Computed values

1. cubic Cu (space group Fm-3m), substitutional-interstitial Ni-N pair (Ni on the Cu site), 108-atom host supercell: PBEsol on rescaled r²SCAN geometries (remark: not checked against measurements) binding energy (most stable structure identified, positive for attraction and negative for repulsion) 0.355 eV
2. hexagonal Ru (space group P63/mmc), substitutional-interstitial Si-C pair (Si on the Ru site), cell with 96 lattice sites, defect–defect distance 3.37 Å, 3 bridging host atoms, C 6-fold coordinated to Ru: r2SCAN meta-GGA (remark: not checked against measurements; the interaction reaches far, so further shells and periodic images may matter) binding energy (positive for attraction) 0.115 eV
3. Al (space group Fm-3m), Ru-Ru pair (Ru on Al's site), 108-site supercell, 4.03 Å apart, on lattice sites 3.99 Å apart, sharing 4 host neighbours: PBEsol on rescaled r²SCAN geometries (remark: the same calculation in r2SCAN missed its lab check on indium's pairs in Cu and Ag; the interaction reaches far, so further shells and periodic images may matter; may not be converged with the k-mesh) binding energy (positive for attraction) 0.015 eV
4. Mo (space group Im-3m), N-S pair (interstitial N and S on Mo's site), 108-site supercell, 3.66 Å apart, sharing no host neighbours, N beside 4 Mo: RPBE on rescaled r²SCAN geometries (remark: not checked against measurements; the interaction reaches far, so further shells and periodic images may matter) binding energy (positive for attraction) 0.253 eV